DFT results

We ran r2SCAN+rVV10//rev-vdW-DF2 on the reaction MoI4(g) + 4/3 BH3(g) → Mo(s) + 4/3 BI3(g) + 2 H2(g) (remark: this method missed its lab check, putting depositions too far uphill) and found that its ΔE_rxn (electronic) is -0.88 eV, its reaction free energy at 200 °C with each gas at 1 bar is -1.36 eV, its reaction free energy at 300 °C with each gas at 1 bar is -1.43 eV and its reaction free energy at 400 °C with each gas at 1 bar is -1.50 eV.

We ran RPBE ΔSCF on r2SCAN+rVV10 geometries on an O atom (in C4H10AlO; bonded to C and Al, and to Ru of the surface) of reacted AlMe2(OiPr) (split into C4H10AlO (on Ru) and CH3 (on Ru)) on bare Ru(0001) (coverage 0.99 per nm²) (remark: not checked against measurements; other products may be lower) and found that its core-level O 1s binding-energy shift (relative to O bonded to C and Al in gaseous AlMe2(OiPr), after adding the adsorbate-free surface's work function) is -0.71 eV.